Compound, Symmetry, Case, Theory, Remark, Result
zinc-blende ZnS, F-43m, "(110) surface, 9.5 Å film", DFT-r2SCAN, doubtful: it includes the strain energy of another functional's geometry, surface energy σ 0.6 J/m^2
CaCN2 (calcium carbodiimide), R-3m, "B on the C site (B_C), on 1 of 8 sublattice sites", MACE-MPA-0 (machine-learned potential), -, energy of substitution -0.1 eV
Fe2AlB2, Cmmm, "C substituting for B, 25% C", DFT-PBEsol, -, spin polarization P close to the Fermi level -29.99 %; net magnetic moment of the simulation cell (spin only) 5.259 μ_B; highest spin moment of any atom 1.350 μ_B
NaYS2 (sodium yttrium sulfide), R-3m, "Mg on the Na site (Mg_Na), on 1 of 7 sublattice sites", DFT-r2SCAN, -, energy of substitution 1.3 eV
Ge7Sn, P3m1, "neutral Sn interstitial, 32-atom cell, Ge-rich", DFT-PBE, doubtful: it includes the strain energy of another functional's geometry, ΔE_f 2.4 eV
MgHgI4, P21/m, -, MS2, -, average electron effective mass 0.36 mₑ
WMoTe4, Pmn21, -, rev-vdW-DF2, -, calculated bandgap energy 0.0 eV
Ti2N2ClBr, R3m, "sheet, 1 layer", rSCAN, doubtful, VBM depth below vacuum 6.4 eV
HfTi2N3, I4/mmm, "(110)-oriented surface, 6.5 Å thick", DFT-PBE, doubtful: it includes the strain energy of another functional's geometry, surface energy σ 1.3 J/m^2
Nb2Si3C5, Cm, -, DFT-r2SCAN, -, lattice constant a 5.642 Å; unit-cell edge length b 16.09 Å; lattice constant c 3.160 Å
β-nickel monohydride, -, "(110)-oriented surface, 11.7 Å thick", DFT (LDA), doubtful: it includes the strain energy of another functional's geometry, surface energy σ 2.1 J/m^2
Pt2GeSi, P21/c, -, r²SCAN+rVV10, doubtful: it includes the strain energy of another functional's geometry, formation energy -0.6 eV per atom